Computed values

Task: estimate the r2SCAN+rVV10 result for an O vacancy near the interface of amorphous HfO2 on monolayer MoS2 (3.0 Å into the amorphous HfO2 from interface 2, at a site bonded to 4 Hf) (remark: one site in one model; one charge is only metastable; a nearby site is lower; a lower state of another sort isn't counted; a lower structure may be missing; the same calculation in HSE06 missed its lab check).
Answer: transition level above valence band of monolayer MoS2 (+2/+1) 2.24 eV